Simulation summary

With PET-MAD-S 1.6+D3(BJ) (machine-learned potential), we obtain for a W atom occupying an As lattice site in AsS2Sb2 (No. 12) (1 of 6 replaced) a substitution energy E_sub of 3.55 eV. With HSE, we obtain for neutral interstitial O in MgO8S2Sr (No. 148) (vs. pure elements, 48 atoms/cell) a ΔEf of 2.94 eV. Calculations on a neutral Sn vacancy defect (site 1 of 2) in CrSe8Sn4 (No. 166) (26-atom supercell) with GGA-PBEsol yield a D(E) averaged from about 0.4 eV below to about 0.4 eV above EF of 0.300 states/eV per atom, a spin polarisation near the Fermi level of 20.82 %, a total magnetic moment per cell of 5.782 Bohr magnetons and a highest spin magnetic moment among all atomic sites of 2.651 Bohr magnetons. With PET-OMat-S (machine-learned potential), we obtain for an Al atom occupying a Cd lattice site (site 3 of 6) in Cd6STe6Zn (No. 1) (1 of 12 replaced) a substitution energy E_sub of 0.33 eV. With r2SCAN+rVV10, we obtain for a neutral F vacancy defect (site 1 of 4) in F6InTiTl (No. 8) (vs. pure elements, 36 atoms/cell) (remark: doubtful: it includes the strain energy of another functional's geometry) a ΔEf of 5.16 eV. Calculations on a (1 0 0)-oriented surface of NSiZr3 (No. 63) (6.9-Å-thick slab) with HSE yield a work function φ of 3.04 eV. Calculations on a (1 0 0)-oriented surface of CoP2RuSc (No. 119) (3.8-Å-thick slab) with r²SCAN (remark: doubtful) yield a D(E) averaged from about 0.2 eV below to about 0.2 eV above EF of 0.426 states/eV per atom. Calculations on a (0 1 0)-oriented surface of Ru5V7 (No. 65) (18.9-Å-thick slab) with HSE (remark: doubtful: it includes the strain energy of another functional's geometry) yield a surface energy γ of 2.63 J m⁻². With DFT-LDA, we obtain for AgCoCu5 (No. 160) a D(E) averaged from about 0.2 eV below to about 0.2 eV above EF of 0.527 states/eV per atom, a spin polarisation near the Fermi level of -39.51 % and a highest spin magnetic moment among all atomic sites of 1.516 Bohr magnetons. With revTPSS, we obtain for a (11-20)-oriented surface of H6MnNaRb2 (No. 164) (11.9-Å-thick slab) a net magnetic moment μ of 0.20 μB/atom. With HSE06+D3(BJ), we obtain for ordered Hf0.5Ti0.5Br2.5I0.5 (No. 8) a highest spin magnetic moment among all atomic sites of 1.534 Bohr magnetons. Calculations on a neutral Ni vacancy (site 3 of 3) in PdNi3Se6 (R3) (30-atom cell) with GGA-PBEsol yield a D(E) averaged from about 0.4 eV below to about 0.4 eV above EF of 0.579 states/eV per atom. With MACE-MPA-0 (machine-learned potential), we obtain for neutral interstitial I in Cs3I5Mn (No. 140) (vs. pure elements, 36 atoms/cell) a ΔEf of 0.00 eV. With r2SCAN+rVV10, we obtain for Br6Tl2Zr (No. 148) an a of 7.469 angstrom and a unit-cell edge length c of 17.73 angstrom. With HSE, we obtain for Au3BaPt2 (No. 191) a Voigt–Reuss–Hill shear modulus of 43.55 GPa, a Young's modulus (Voigt–Reuss–Hill average) of 115.9 GPa, an elastic constant C11 of 146.8 GPa, an elastic constant C12 of 80.28 GPa, an elastic constant C13 of 93.05 GPa and an elastic constant C33 of 228.9 GPa. With r²SCAN, we obtain for the (10-10) surface of Sc3Cu4Si2 (P-62m) (16.4 Å film) a D(E) averaged from about 0.2 eV below to about 0.2 eV above EF of 0.493 states/eV per atom.